Relaxed structures from a DFT study of interstitial H in amorphous In-La oxide (In:La = 5:1)

They can include metastable forms and reference structures, such as a clean host or a free molecule. Learned potentials proposed many of the starting structures, and made any amorphous part.

A periodic cell (HIn50La10O90, charge +1), relaxed in r2SCAN:
151
Lattice="12.7897 0 0 0 12.7897 0 0 0 12.7897" pbc="T T T"
In 0.59 1.282 0.002
O 2.448 2.392 0.262
O 9.863 5.413 0.377
O 3.368 5.458 0.517
O 1.782 12.22 0.498
In 3.88 11.947 0.55
In 6.012 1.522 0.708
La 3.49 7.749 0.733
La 7.52 6.723 0.858
O 7.489 9.192 0.864
O 4.604 10.068 0.936
O 10.766 8.63 1.108
In 9.053 3.541 1.419
In 9.331 10.14 1.414
O 5.069 3.373 1.538
O 0.314 7.046 1.562
O 11.859 11.261 1.624
H 6.516 11.906 1.578
O 9.07 12.321 1.576
O 4.442 0.655 1.806
In 10.969 6.596 1.75
In 12.669 9.222 1.9
In 10.9 0.375 2.032
O 7.518 1.911 2.046
O 0.053 1.16 2.083
O 5.567 7.271 2.225
In 3.186 2.509 2.258
O 1.494 3.934 2.333
O 7.722 4.743 2.448
O 6.398 11.838 2.548
In 1.107 12.032 2.519
O 10.4 2.48 2.578
O 1.729 9.982 2.621
In 12.416 3.106 2.794
O 9.223 7.016 2.87
O 11.823 5.136 3.037
O 2.808 7.3 3.038
In 1.246 5.868 3.194
La 6.348 9.415 3.156
In 6.42 3.27 3.347
In 7.964 0.145 3.377
O 8.653 10.268 3.382
O 2.451 0.733 3.459
In 4.622 6.209 3.744
In 4.516 0.074 3.937
O 4.61 2.303 4.02
O 11.68 9.311 4.002
O 9.979 0.291 4.145
In 2.883 9.123 4.164
In 9.531 8.598 4.28
O 4.425 10.523 4.258
In 8.093 5.865 4.375
O 0.343 12.049 4.473
O 7.69 1.958 4.597
O 3.095 4.953 4.552
O 6.088 4.961 4.69
O 7.364 7.887 4.66
In 9.848 2.333 4.844
O 12.05 2.993 4.914
O 9.403 4.368 5.067
In 11.362 5.199 5.139
O 0.484 6.306 5.14
O 6.27 12.418 5.184
O 4.394 7.621 5.314
In 1.539 0.612 5.423
O 10.641 7.149 5.46
La 11.198 11.472 5.481
In 3.986 3.412 5.714
In 12.461 8.331 5.706
O 1.729 8.803 5.854
O 3.446 12.518 5.921
O 9.673 9.591 6.156
In 5.01 11.013 6.32
La 2.496 6.509 6.423
In 7.078 1.194 6.462
O 2.296 2.293 6.469
O 8.296 6.35 6.653
La 6.191 7.256 6.849
O 9.167 2.008 6.9
O 5.331 2.23 6.927
In 0.141 3.032 6.909
O 12.731 0.946 6.959
O 12.629 10.345 7.048
O 11.354 4.485 7.182
O 6.569 9.744 7.187
O 4.096 4.767 7.408
In 9.81 7.637 7.392
O 3.828 9.68 7.544
In 8.433 10.684 7.469
In 1.836 10.18 7.6
In 3.601 0.761 7.766
La 8.945 4.343 7.849
O 12.004 7.836 7.787
O 1.06 4.615 7.921
O 10.359 11.723 7.861
O 7.708 12.597 7.916
O 5.064 12.037 8.346
O 2.001 12.199 8.486
In 9.572 0.753 8.563
In 5.506 3.683 8.643
In 12.25 5.878 8.612
O 6.893 5.358 8.715
O 2.318 6.745 8.712
O 9.298 9.239 8.744
In 11.479 9.997 8.781
O 10.111 6.194 8.938
In 0.107 0.392 9.003
In 5.394 9.96 9.049
O 7.209 2.573 9.124
O 5.277 7.795 9.139
In 2.782 4.778 9.183
O 4.105 2.066 9.299
O 11.291 1.699 9.39
O 1.468 9.301 9.565
In 3.254 8.04 9.972
La 6.221 0.37 10.091
O 12.371 11.461 10.102
O 4.643 4.922 10.33
O 8.644 0.713 10.44
O 9.626 3.956 10.391
In 6.322 6.442 10.429
O 7.015 10.237 10.47
O 11.176 9.057 10.682
O 1.214 0.865 10.791
O 2.052 3.749 10.751
O 12.253 6.146 10.808
In 8.968 9.218 10.801
O 4.108 9.835 10.807
La 2.03 11.261 10.871
In 7.725 3.247 11.043
In 3.075 1.894 11.089
In 10.078 5.928 11.05
In 0.255 8.157 11.098
O 8.395 7.266 11.248
In 10.811 2.369 11.313
O 3.992 12.743 11.404
O 2.113 7.29 11.611
O 5.723 2.456 11.654
O 6.918 4.967 12.034
O 5.549 7.526 12.123
O 9.55 10.781 12.119
In 11.668 11.032 12.104
In 5.963 9.638 12.181
In 8.802 0.026 12.355
In 4.87 4.37 12.425
O 11.22 0.421 12.473
O 8.979 2.328 12.524
La 1.209 4.849 12.527
O 0.519 9.736 12.485
O 6.682 12.542 12.521
O 12.283 3.118 12.589

A periodic cell (HIn50La10O90, charge +1), relaxed in HSE06:
151
Lattice="12.7897 0 0 0 12.7897 0 0 0 12.7897" pbc="T T T"
In 0.591 1.284 0.001
O 2.448 2.381 0.259
O 9.879 5.423 0.379
O 3.373 5.436 0.476
O 1.78 12.223 0.511
In 3.862 11.937 0.559
In 6 1.501 0.704
La 3.528 7.703 0.734
La 7.525 6.714 0.851
O 7.475 9.174 0.866
O 4.596 10.062 0.915
O 10.762 8.637 1.154
In 9.069 3.536 1.41
In 9.31 10.128 1.397
O 5.057 3.347 1.524
O 0.294 7.069 1.616
O 11.881 11.283 1.638
H 6.538 11.892 1.601
O 9.093 12.319 1.557
O 4.455 0.622 1.82
In 10.969 6.594 1.766
In 12.657 9.241 1.908
In 10.912 0.379 2.025
O 7.512 1.92 2.021
O 0.05 1.186 2.071
In 3.184 2.496 2.25
O 5.572 7.257 2.234
O 1.493 3.939 2.346
O 7.731 4.73 2.416
In 1.094 12.052 2.529
O 10.406 2.479 2.57
O 6.44 11.831 2.568
O 1.691 10.008 2.655
In 12.421 3.108 2.828
O 9.226 6.997 2.881
O 11.822 5.128 3.046
O 2.824 7.309 3.049
La 6.361 9.409 3.15
In 1.248 5.877 3.196
In 7.989 0.19 3.322
In 6.415 3.272 3.319
O 8.656 10.221 3.358
O 2.454 0.736 3.465
In 4.64 6.224 3.78
In 4.503 0.092 3.96
O 4.609 2.313 4.011
O 11.677 9.325 4.041
O 9.974 0.294 4.142
In 2.86 9.133 4.158
In 9.531 8.581 4.281
O 4.427 10.485 4.274
In 8.087 5.857 4.367
O 0.313 12.112 4.475
O 7.686 1.941 4.576
O 6.114 4.95 4.647
O 3.121 4.959 4.567
O 7.355 7.873 4.655
In 9.838 2.333 4.857
O 12.036 2.992 4.926
O 9.4 4.368 5.055
In 11.353 5.202 5.138
O 0.492 6.296 5.136
O 6.204 12.431 5.207
In 1.531 0.625 5.435
O 4.406 7.567 5.38
O 10.65 7.15 5.456
La 11.192 11.433 5.453
In 3.978 3.398 5.715
In 12.473 8.312 5.708
O 1.735 8.79 5.855
O 3.419 12.519 5.937
O 9.646 9.585 6.147
In 4.995 11.014 6.326
In 7.064 1.192 6.439
O 2.291 2.305 6.45
La 2.506 6.494 6.422
O 8.309 6.363 6.659
O 9.14 2.032 6.904
O 5.343 2.243 6.925
In 0.148 3.057 6.91
La 6.219 7.294 6.868
O 12.767 0.989 7.003
O 12.628 10.339 7.049
O 11.351 4.491 7.175
O 6.562 9.757 7.198
O 4.067 4.726 7.42
In 9.821 7.645 7.387
In 8.428 10.687 7.458
O 3.819 9.715 7.555
In 1.826 10.173 7.611
In 3.598 0.733 7.784
O 12.003 7.823 7.771
O 10.351 11.729 7.825
La 8.938 4.365 7.853
O 7.712 12.601 7.88
O 1.041 4.629 7.951
O 5.074 12.041 8.364
In 9.561 0.75 8.544
O 1.998 12.189 8.507
In 5.501 3.678 8.639
In 12.23 5.883 8.607
O 6.877 5.365 8.698
O 2.37 6.75 8.706
O 9.3 9.252 8.731
In 11.467 10.029 8.771
O 10.108 6.198 8.935
In 0.109 0.402 9.018
In 5.389 9.971 9.056
O 7.197 2.591 9.158
In 2.785 4.788 9.184
O 5.284 7.809 9.151
O 4.114 2.032 9.304
O 11.268 1.67 9.402
O 1.472 9.305 9.571
In 3.25 8.053 9.978
La 6.225 0.396 10.094
O 12.368 11.47 10.099
O 4.654 4.904 10.324
O 8.637 0.674 10.419
O 9.623 3.969 10.394
In 6.305 6.432 10.418
O 7.011 10.198 10.484
O 11.178 9.064 10.647
O 2.083 3.746 10.747
O 1.216 0.858 10.799
O 12.25 6.168 10.798
In 8.975 9.212 10.784
O 4.103 9.837 10.798
La 2.026 11.264 10.87
In 10.085 5.933 11.049
In 3.07 1.877 11.084
In 7.729 3.263 11.054
In 0.253 8.176 11.091
In 10.812 2.374 11.299
O 8.417 7.269 11.256
O 3.985 12.74 11.425
O 2.111 7.322 11.624
O 5.738 2.455 11.667
O 6.912 4.974 12.025
O 5.556 7.509 12.125
O 9.557 10.768 12.117
In 11.664 11.051 12.1
In 5.956 9.613 12.178
In 8.811 0.022 12.336
In 4.88 4.349 12.414
O 11.224 0.419 12.473
O 8.994 2.334 12.508
O 12.307 3.114 12.525
La 1.222 4.825 12.506
O 0.484 9.751 12.476
O 6.704 12.564 12.508

A periodic cell (In50La10O90), relaxed in r2SCAN:
150
Lattice="12.7897 0 0 0 12.7897 0 0 0 12.7897" pbc="T T T"
O 2.441 2.421 0.237
O 9.886 5.423 0.361
O 3.399 5.441 0.482
O 1.805 12.21 0.477
In 3.917 11.927 0.552
In 6.08 1.41 0.711
La 3.534 7.727 0.711
O 7.546 9.206 0.826
La 7.529 6.742 0.862
O 4.642 10.053 0.941
O 10.795 8.624 1.067
In 9.078 3.561 1.403
In 9.389 10.159 1.373
O 5.103 3.372 1.547
O 9.095 12.333 1.512
O 0.333 7.044 1.555
O 11.854 11.252 1.592
O 4.401 0.717 1.702
In 10.991 6.598 1.735
In 12.688 9.223 1.878
In 10.92 0.38 2.01
O 7.571 1.942 2.01
O 0.078 1.16 2.057
In 3.222 2.494 2.234
O 5.569 7.297 2.206
O 1.513 3.92 2.321
O 7.74 4.759 2.435
In 1.147 12.037 2.498
O 10.426 2.487 2.558
O 1.738 9.978 2.613
O 6.248 11.98 2.736
In 12.44 3.096 2.798
O 9.249 7.024 2.849
O 11.837 5.127 3.017
O 2.825 7.288 3.021
La 6.358 9.596 3.061
In 1.267 5.854 3.178
In 7.962 0.119 3.289
In 6.439 3.263 3.321
O 8.696 10.317 3.335
O 2.518 0.685 3.447
In 4.653 6.221 3.734
In 4.637 0.044 3.914
O 4.64 2.279 4.012
O 11.68 9.316 3.977
O 9.98 0.29 4.096
In 2.887 9.094 4.152
In 9.498 8.612 4.259
O 4.424 10.452 4.307
In 8.089 5.889 4.354
O 0.33 12.082 4.426
O 3.114 4.942 4.529
O 7.678 1.919 4.576
O 7.358 7.923 4.609
O 6.104 4.955 4.672
In 9.824 2.33 4.798
O 12.045 2.992 4.905
O 9.396 4.37 5.034
In 11.357 5.198 5.116
O 0.485 6.299 5.114
In 1.578 0.595 5.395
O 10.643 7.157 5.43
O 4.377 7.557 5.353
La 11.199 11.47 5.433
O 6.241 12.385 5.398
In 4.004 3.4 5.692
In 12.465 8.326 5.673
O 1.733 8.786 5.842
O 3.432 12.48 5.935
O 9.657 9.602 6.131
O 2.312 2.287 6.45
La 2.491 6.478 6.412
In 4.989 10.976 6.353
In 7.096 1.19 6.475
O 8.306 6.364 6.619
La 6.199 7.28 6.835
O 12.761 0.923 6.924
O 9.18 2.015 6.87
O 5.349 2.245 6.93
In 0.13 3.011 6.9
O 12.639 10.345 7.011
O 11.351 4.489 7.16
O 6.585 9.72 7.229
O 4.086 4.754 7.401
In 9.819 7.648 7.364
In 8.431 10.702 7.459
O 3.827 9.639 7.58
In 1.842 10.173 7.58
In 3.629 0.75 7.751
La 8.942 4.356 7.83
O 12.016 7.834 7.756
O 10.38 11.726 7.81
O 1.056 4.595 7.906
O 7.747 12.614 7.975
O 5.058 12.009 8.39
In 9.644 0.768 8.514
O 2.025 12.181 8.48
In 5.514 3.696 8.633
In 12.256 5.876 8.588
O 6.892 5.384 8.681
O 2.298 6.727 8.707
O 9.332 9.256 8.72
In 11.497 9.999 8.75
O 10.117 6.207 8.914
In 0.156 0.389 8.976
O 7.224 2.605 9.111
O 5.274 7.78 9.145
In 5.411 9.95 9.074
In 2.786 4.765 9.171
O 11.374 1.742 9.315
O 4.137 2.044 9.298
O 1.477 9.296 9.549
In 3.257 8.035 9.942
La 6.259 0.404 10.051
O 12.382 11.465 10.067
O 4.659 4.903 10.328
O 8.795 0.845 10.415
O 9.641 3.965 10.353
In 6.334 6.432 10.425
O 7.053 10.203 10.456
O 11.207 9.046 10.65
O 2.06 3.719 10.721
O 1.252 0.848 10.774
O 12.266 6.138 10.782
In 9.001 9.201 10.78
O 4.122 9.814 10.828
La 2.068 11.257 10.858
In 7.758 3.233 11.046
In 10.095 5.923 11.033
In 3.113 1.876 11.092
In 0.277 8.146 11.08
In 10.819 2.354 11.249
O 8.419 7.258 11.231
O 4.017 12.72 11.397
O 2.131 7.279 11.593
O 5.767 2.44 11.68
O 6.949 4.969 12.02
O 5.593 7.534 12.122
O 9.593 10.785 12.067
In 11.707 11.034 12.073
In 6.005 9.654 12.177
In 8.859 0.03 12.291
O 6.762 12.571 12.335
O 11.265 0.415 12.435
In 4.918 4.332 12.435
O 9.035 2.351 12.519
O 12.296 3.113 12.524
La 1.236 4.822 12.504
O 0.545 9.73 12.464
In 0.602 1.284 12.761

A periodic cell (HIn50La10O90, charge -1), relaxed in r2SCAN:
151
Lattice="12.7897 0 0 0 12.7897 0 0 0 12.7897" pbc="T T T"
O 2.541 2.339 0.282
O 9.864 5.467 0.331
O 3.315 5.498 0.508
O 1.79 12.218 0.506
La 3.458 7.771 0.626
In 3.864 11.952 0.591
In 6.083 1.549 0.678
La 7.531 6.742 0.835
O 7.501 9.219 0.859
O 10.775 8.636 1.022
O 4.672 10.103 1.01
In 9.369 10.173 1.312
In 9.065 3.598 1.396
O 5.077 3.416 1.529
O 0.325 7.065 1.502
O 9.072 12.345 1.54
O 11.842 11.271 1.552
In 10.982 6.616 1.712
O 4.633 0.566 1.834
In 12.667 9.247 1.848
In 10.943 0.453 1.939
O 0.123 1.23 2.033
O 7.583 2.037 1.955
O 5.574 7.331 2.214
In 3.239 2.543 2.266
O 1.518 3.937 2.354
O 7.732 4.819 2.417
O 10.477 2.586 2.489
In 1.088 12.061 2.504
O 1.737 10.011 2.579
O 9.239 7.063 2.821
In 12.47 3.104 2.907
O 11.859 5.16 3.007
O 2.815 7.312 2.985
In 1.239 5.9 3.143
La 6.369 9.409 3.108
H 6.408 12.164 3.228
In 6.494 3.264 3.325
O 8.668 10.3 3.275
O 2.54 0.656 3.482
In 8.151 12.657 3.521
In 4.619 6.217 3.695
O 11.685 9.291 3.901
In 4.567 0.135 3.954
O 10.207 0.406 3.951
O 4.656 2.341 3.96
In 2.891 9.155 4.109
In 9.559 8.627 4.224
O 4.504 10.535 4.239
In 8.091 5.913 4.332
O 0.202 12.175 4.369
O 7.703 1.852 4.505
O 3.168 4.935 4.584
O 6.106 5.013 4.621
O 7.366 7.943 4.595
In 9.797 2.357 4.736
O 11.981 3.026 4.993
O 9.381 4.395 4.978
In 11.361 5.215 5.111
O 0.496 6.313 5.105
O 4.396 7.659 5.271
In 1.528 0.536 5.428
O 10.643 7.151 5.404
La 11.059 11.536 5.431
O 8.247 12.103 5.581
In 4.197 3.401 5.737
In 12.443 8.379 5.669
O 1.727 8.786 5.773
O 5.291 0.051 5.902
O 9.721 9.539 6.111
O 2.799 11.76 6.177
In 7.166 1.056 6.413
O 2.767 1.945 6.395
La 2.497 6.505 6.352
In 4.803 10.819 6.382
O 8.268 6.395 6.598
O 5.953 2.776 6.789
La 6.176 7.264 6.834
O 9.308 2.073 6.858
O 12.582 10.345 6.943
O 0.061 0.914 6.955
In 12.41 2.922 7.199
O 11.211 4.633 7.173
O 6.494 9.725 7.173
In 8.36 10.811 7.248
In 9.797 7.69 7.35
O 4.022 4.764 7.428
In 1.811 10.295 7.459
In 3.603 0.501 7.693
O 11.991 7.855 7.737
O 3.719 9.434 7.728
La 8.846 4.373 7.801
O 10.389 11.757 7.788
O 0.887 4.381 8.035
O 7.69 12.679 8.182
In 9.66 0.776 8.458
O 4.973 11.859 8.486
In 12.258 5.932 8.587
O 9.23 9.354 8.646
In 5.534 3.692 8.656
O 6.894 5.4 8.72
O 2.092 6.643 8.658
In 11.456 10.06 8.708
O 2.008 12.157 8.673
O 10.072 6.278 8.91
In 0.206 0.425 9.041
O 11.507 1.94 9.096
In 2.709 4.698 9.12
O 5.24 7.733 9.133
In 5.405 9.881 9.117
O 4.22 1.915 9.166
O 7.218 2.574 9.289
O 1.37 9.326 9.5
In 3.135 8.062 9.745
La 6.225 0.401 10.031
O 12.32 11.526 10.08
O 9.625 4.026 10.322
O 4.628 4.936 10.293
O 9.245 0.926 10.447
In 6.279 6.438 10.439
O 6.992 10.198 10.516
O 11.154 9.078 10.591
In 8.963 9.252 10.702
O 1.315 0.88 10.811
O 2.217 3.71 10.805
O 12.238 6.173 10.788
O 4.066 9.703 10.879
La 2.071 11.218 10.873
In 10.065 5.984 10.999
In 0.233 8.186 11.028
In 3.249 1.85 11.072
In 10.799 2.372 11.131
In 7.753 3.333 11.091
O 8.373 7.307 11.227
O 4.04 12.654 11.43
O 2.098 7.29 11.508
O 5.5 2.465 11.66
O 9.562 10.829 12.039
O 6.87 4.971 12.052
In 11.684 11.077 12.066
O 5.567 7.5 12.167
In 5.95 9.607 12.207
In 8.905 0.116 12.31
O 12.329 3.144 12.334
O 6.837 12.75 12.297
In 4.786 4.37 12.405
La 1.18 4.875 12.437
O 0.513 9.736 12.445
O 11.291 0.464 12.472
O 9.019 2.416 12.495
In 0.645 1.354 12.748

A periodic cell (HIn50La10O90, charge -1), relaxed in HSE06:
151
Lattice="12.7897 0 0 0 12.7897 0 0 0 12.7897" pbc="T T T"
O 2.512 2.335 0.309
O 9.869 5.5 0.318
O 3.286 5.472 0.471
O 1.801 12.213 0.532
La 3.467 7.717 0.644
In 3.859 11.932 0.601
In 6.063 1.561 0.661
La 7.52 6.723 0.824
O 7.467 9.197 0.849
O 4.646 10.07 0.976
O 10.749 8.678 1.073
In 9.306 10.174 1.288
In 9.082 3.604 1.389
O 5.052 3.43 1.529
O 0.274 7.111 1.548
O 9.081 12.345 1.532
O 11.885 11.304 1.578
In 10.953 6.641 1.718
O 4.681 0.518 1.824
O 7.569 2.101 1.889
In 12.635 9.281 1.875
In 10.946 0.45 1.958
O 0.114 1.251 2.043
O 5.555 7.294 2.224
In 3.223 2.591 2.272
O 1.496 3.961 2.387
O 7.759 4.836 2.39
O 10.47 2.585 2.494
In 1.087 12.076 2.52
O 1.697 10.017 2.619
O 9.224 7.08 2.83
In 12.454 3.113 2.926
O 11.823 5.164 2.999
O 2.81 7.29 3.008
In 1.186 5.928 3.126
La 6.348 9.38 3.09
H 6.444 12.112 3.193
In 6.506 3.271 3.288
O 8.641 10.281 3.259
O 2.562 0.659 3.478
In 8.173 12.596 3.543
In 4.625 6.192 3.73
In 4.59 0.182 3.929
O 4.671 2.352 3.935
O 11.672 9.319 3.949
O 10.217 0.397 3.959
In 2.855 9.135 4.112
In 9.55 8.635 4.229
O 4.497 10.438 4.25
In 8.084 5.918 4.323
O 0.215 12.208 4.39
O 7.706 1.82 4.463
O 3.212 4.888 4.614
O 6.141 4.984 4.582
O 7.347 7.941 4.59
In 9.78 2.352 4.732
O 11.954 3.038 4.998
O 9.363 4.396 4.975
In 11.336 5.216 5.104
O 0.487 6.294 5.091
O 4.398 7.556 5.34
In 1.565 0.525 5.438
O 10.642 7.156 5.395
La 11.079 11.514 5.428
O 8.307 12.112 5.598
In 4.233 3.362 5.746
In 12.449 8.359 5.676
O 1.729 8.748 5.785
O 5.357 12.788 5.817
O 9.705 9.542 6.11
O 2.806 11.754 6.207
La 2.497 6.441 6.343
In 7.18 1.046 6.392
O 2.841 1.889 6.383
In 4.802 10.826 6.363
O 8.27 6.42 6.602
O 5.975 2.748 6.808
La 6.192 7.323 6.845
O 9.286 2.091 6.859
O 0.152 0.97 6.99
O 12.59 10.329 6.965
In 12.408 2.942 7.208
O 11.194 4.63 7.165
O 6.501 9.752 7.175
In 9.803 7.71 7.342
In 8.366 10.827 7.252
O 3.998 4.681 7.448
In 1.819 10.274 7.471
In 3.565 0.475 7.749
O 11.99 7.832 7.719
O 3.74 9.466 7.723
La 8.836 4.406 7.772
O 10.411 11.784 7.769
O 0.864 4.42 8.047
O 7.7 12.697 8.183
In 9.661 0.788 8.442
O 4.991 11.881 8.464
In 12.214 5.931 8.578
O 2.186 6.644 8.646
O 9.242 9.385 8.643
In 5.526 3.678 8.665
O 6.888 5.38 8.719
In 11.447 10.096 8.715
O 1.995 12.132 8.7
O 10.054 6.296 8.897
In 0.214 0.43 9.059
O 11.531 1.95 9.075
In 2.704 4.694 9.123
O 5.266 7.756 9.139
In 5.402 9.906 9.107
O 4.206 1.892 9.186
O 7.185 2.573 9.357
O 1.388 9.322 9.507
In 3.149 8.065 9.759
La 6.202 0.433 10.023
O 12.313 11.538 10.092
O 9.651 4.055 10.301
O 4.627 4.933 10.292
O 9.332 0.941 10.438
In 6.26 6.422 10.421
O 6.978 10.167 10.527
O 11.149 9.071 10.561
In 8.96 9.261 10.69
O 1.315 0.865 10.835
O 2.217 3.699 10.795
O 12.232 6.195 10.767
O 4.065 9.703 10.855
La 2.058 11.212 10.892
In 10.066 6.013 10.987
In 0.232 8.209 11.016
In 3.245 1.836 11.104
In 10.826 2.396 11.097
In 7.812 3.371 11.087
O 8.38 7.321 11.228
O 4.027 12.625 11.445
O 2.086 7.317 11.524
O 5.375 2.447 11.684
O 6.864 4.954 12.039
O 9.564 10.835 12.033
In 11.677 11.101 12.084
O 6.89 0.057 12.242
O 5.552 7.459 12.165
In 5.919 9.554 12.185
In 8.941 0.153 12.301
O 12.347 3.134 12.298
In 4.779 4.364 12.394
La 1.175 4.861 12.392
O 0.473 9.755 12.435
O 11.296 0.459 12.497
O 9.068 2.453 12.473
In 0.639 1.349 12.766

A periodic cell (In50La10O90), relaxed in r2SCAN:
150
Lattice="12.7897 0 0 0 12.7897 0 0 0 12.7897" pbc="T T T"
O 9.891 5.448 0.35
O 2.635 2.262 0.365
O 3.368 5.425 0.558
La 3.5 7.729 0.648
O 1.878 12.21 0.552
In 6.095 1.422 0.73
In 3.928 11.905 0.747
La 7.543 6.721 0.83
O 7.499 9.189 0.853
O 4.657 9.991 1.013
O 10.801 8.647 1.055
In 9.351 10.145 1.303
In 9.111 3.588 1.406
O 5.122 3.264 1.537
O 0.338 7.084 1.522
O 11.91 11.297 1.571
O 9.108 12.325 1.562
In 10.996 6.622 1.718
In 12.698 9.261 1.86
In 10.98 0.443 1.958
O 0.136 1.255 2.039
O 5.181 0.041 2.108
O 7.604 1.846 2.058
O 5.604 7.297 2.222
In 3.203 2.711 2.348
O 1.493 3.996 2.338
O 7.735 4.742 2.409
O 10.485 2.565 2.519
In 1.106 12.072 2.503
O 1.76 10.029 2.624
O 9.236 7.033 2.819
In 12.468 3.124 2.918
O 11.862 5.177 3.03
O 2.834 7.328 3.006
La 6.379 9.387 3.118
In 1.236 5.945 3.165
O 8.639 10.271 3.247
In 6.505 3.235 3.342
In 8.187 0.078 3.438
O 2.537 0.742 3.411
In 4.632 6.227 3.714
O 11.706 9.312 3.925
O 10.223 0.416 4.01
O 4.647 2.346 3.975
In 4.429 0.153 4.08
In 2.926 9.174 4.141
In 9.556 8.614 4.206
In 8.097 5.892 4.336
O 4.55 10.582 4.266
O 0.244 12.224 4.367
O 7.738 1.936 4.572
O 3.177 4.922 4.564
O 6.115 5.003 4.616
O 7.37 7.914 4.596
In 9.863 2.381 4.801
O 12.023 3.037 5.012
O 9.412 4.411 4.992
In 11.38 5.235 5.136
O 0.518 6.317 5.136
O 4.411 7.676 5.275
O 7.804 12.041 5.337
O 10.659 7.176 5.41
La 11.143 11.476 5.367
In 1.518 0.59 5.454
In 12.47 8.37 5.686
In 4.205 3.423 5.758
O 1.749 8.787 5.795
O 5.197 0.125 5.993
O 9.692 9.563 6.069
O 2.788 11.783 6.155
In 7.118 1.079 6.406
O 2.772 1.969 6.407
La 2.524 6.515 6.383
In 4.838 10.837 6.405
O 8.289 6.397 6.611
O 5.957 2.811 6.796
La 6.2 7.259 6.845
O 9.346 2.075 6.878
O 0.086 0.93 6.998
O 12.605 10.351 6.953
In 8.344 10.833 7.131
In 12.418 2.929 7.246
O 11.229 4.641 7.189
O 6.514 9.718 7.174
In 9.807 7.7 7.358
O 4.014 4.762 7.454
In 1.837 10.307 7.481
In 3.623 0.508 7.709
O 11.998 7.862 7.747
O 3.748 9.449 7.715
O 10.357 11.767 7.668
La 8.858 4.375 7.822
O 0.883 4.367 8.119
O 7.721 12.675 8.088
In 9.697 0.765 8.456
O 5 11.851 8.521
In 12.266 5.942 8.612
O 9.255 9.387 8.62
In 5.544 3.683 8.676
O 6.901 5.395 8.721
O 2.109 6.63 8.683
In 11.435 10.093 8.691
O 2.054 12.153 8.704
O 10.082 6.279 8.925
In 0.266 0.438 9.079
O 11.533 1.923 9.134
O 5.246 7.715 9.137
In 5.428 9.862 9.119
O 4.253 1.885 9.207
In 2.716 4.679 9.165
O 7.23 2.56 9.288
O 1.42 9.332 9.529
In 3.156 8.044 9.774
La 6.286 0.367 10.037
O 12.301 11.546 10.057
O 4.651 4.901 10.315
O 9.228 0.925 10.438
O 9.637 4.007 10.355
In 6.291 6.415 10.445
O 7.013 10.18 10.516
O 11.175 9.102 10.588
In 8.98 9.242 10.681
O 12.249 6.186 10.812
O 1.374 0.852 10.861
O 2.277 3.676 10.871
O 4.097 9.689 10.88
La 2.144 11.211 10.927
In 10.076 5.971 11.014
In 0.253 8.199 11.026
In 3.318 1.81 11.13
In 7.762 3.289 11.107
In 10.821 2.363 11.152
O 8.395 7.301 11.236
O 2.11 7.264 11.535
O 4.123 12.635 11.579
O 5.576 2.408 11.706
O 9.582 10.813 12.048
In 11.701 11.067 12.05
O 6.891 4.942 12.063
O 5.584 7.469 12.165
In 5.96 9.584 12.203
In 8.956 0.099 12.313
O 12.366 3.138 12.348
O 6.901 12.705 12.292
In 4.827 4.31 12.422
La 1.2 4.896 12.438
O 0.536 9.752 12.448
O 11.296 0.459 12.478
O 9.017 2.387 12.537
In 0.702 1.369 12.778
